According to rVV10, Zr2Ti2Se7S (space group Cm) (remark: doubtful: the cell and its end members may not have kept one structure) has an energy of mixing from ZrTiS4 and ZrTiSe4 in the P2/m structure of 1.985 meV/atom.